* CuAlSnS4 (I-4): DFT (PBEsol) mean atomic volume 21.1 Å³ per atom
* cubic MgY3C (Pm-3m): DFT (PBEsol) lowest optical phonon frequency at Γ (imaginary shown as negative) 103.4 cm-1
* L12 Ni3Sn, +3% biaxial strain in the (001) plane, other dimensions held: HSE12 density of states N(E) averaged over approximately EF ± 0.2 eV 0.284 states/eV per atom, mean Fermi velocity ⟨vF⟩ 2.930 10⁵ m/s, E_strained − E_unstrained 25.72 meV atom⁻¹, mean in-plane stress (negative in compression) 10.31 GPa
* monoclinic strontium carbonate (SrCO3) (C2/m): DFT (PBEsol) lowest optical phonon frequency at Γ (imaginary shown as negative) -26.37 cm-1
* trigonal CrTiSi3C5 (P3m1), +0.5% biaxial strain in the (0001) plane: HSE06 hybrid DFT maximum local spin moment 2.116 Bohr magnetons, E_strained − E_unstrained 0.789 meV atom⁻¹, mean in-plane stress (negative in compression) 2.291 GPa
* cubic AuNi7 (Fm-3m): r2SCAN meta-GGA (remark: without LO-TO splitting) ω_max(Γ) 295 cm-1
* chalcopyrite zinc germanium arsenide (I-42d): HSE06 hybrid DFT calculated min. direct gap 0.994 eV [observed: band gap = 1.15 eV (chalcopyrite, at Γ)]
* OsGaOCl4 (C2/m): rVV10 (remark: without LO-TO splitting) ω_max(Γ) 785 cm-1
* trigonal Cd3Zn3SeTe5 (P3m1), at 0.5 GPa: PET-MAD-S 1.6 (machine-learned potential) (remark: without LO-TO splitting) ω_max(Γ) 219 cm-1
* TiVS3Se (Cm): MN15-L magnetization M 0.18 μ_B/atom
* tetragonal Mo2CuRh (I4/mmm), on the lattice of Mo2IrRh: LDA (VWN) density of states N(E) averaged over approximately EF ± 0.2 eV 1.328 states/eV per atom, mean Fermi velocity ⟨vF⟩ 2.830 10⁵ m/s
* In2GaAl2P5 (I-4m2): HSE06 hybrid DFT calculated min. direct gap 2.224 eV
* orthorhombic ScIn2AlN4 (Amm2), at 4 GPa: r2SCAN meta-GGA lowest optical phonon frequency at Γ (imaginary shown as negative) 85.52 cm-1, orientation-averaged phonon thermal conductivity at room temperature 57.98 W m-1 K-1, directionally averaged lattice thermal conductivity at room temperature without isotope scattering 58.37 W m-1 K-1
* cubic Ba4Pt (Pm-3m): WC calculated VBM–CBM gap 0.00 eV
* wurtzite magnesium telluride, -3% uniaxial strain along [11-20], other dimensions held: r2SCAN meta-GGA E_strained − E_unstrained 5.539 meV atom⁻¹, uniaxial tensile stress (negative in compression) -1.782 GPa
* cubic Ba2SnBiO6 (Fm-3m): N12-SX density of states N(E) averaged over approximately EF ± 0.2 eV 0.098 states/eV per atom